Simulation summary

PBEsol gives the (010) surface of HfZrCN in P21/m (9.7 Å film) a density of states within about 0.2 eV of the Fermi energy of 0.379 states/eV per atom.